Calculated properties

Compound	Symmetry	Method	Average electron speed at the Fermi level [10⁵ m/s]
monoclinic Se	C2/m, No. 12	DFT (LDA)	6.423